Computed values

Within r²SCAN+rVV10, tetragonal ordered BaTe₀.₅Se₀.₅ (space group P4/mmm, No. 123) is found to have an electron mass (in the ab plane) of 0.34 m_e and an electron mass (along c) of 0.59 m_e. monoclinic LiGa(BO₃)(OH)·H₂O (space group Cc, No. 9) was studied in r²SCAN+rVV10, where its electron mass (at 9° from c) equals 0.54 m_e, its electron mass (along b) equals 0.57 m_e and its electron mass (at 9° from the normal to the bc plane) equals 0.58 m_e. Within r²SCAN+U, Ca5MnO6 (space group C2/m) is found to have an electron mass (along b) of 0.69 m_e, an electron mass (at 5° from a) of 0.70 m_e and an electron mass (at 5° from the normal to the ab plane) of 0.88 m_e. monoclinic LaY₃O₆ (space group C2, No. 5) was studied in r2SCAN meta-GGA, where its electron mass (at 11° from c) equals 0.64 m_e, its electron mass (along b) equals 0.64 m_e and its electron mass (at 11° from the normal to the bc plane) equals 0.67 m_e.